Simulation summary

1. AgO (P42/mmc): HSE06 bulk modulus B 117 GPa
2. SbSe2 (P-3m1), sheet, 5 layers: HSE06+D3(BJ) E_vac − E_F 5.48 eV